DFT results

[PBE0-1/3] ordered In0.6Al0.2Ga0.2P [Pm] (remark: doubtful: it includes the strain energy of another functional's geometry): excess enthalpy over a mechanical mixture of R3m In3Al2P5 and R3m In3Ga2P5 = 0.292 meV/atom